Simulation summary

PBEsol predicts that silicon at the (20$\bar{2}$1)[1$\bar{2}$10] symmetric tilt grain boundary in hcp ruthenium (A = 0.72 nm² per solute) (remark: the same calculation in r2SCAN missed its lab check) has an impurity segregation energy from substitutional solution in bulk ruthenium, energetically most favourable site (negative if bound) of -0.68 eV.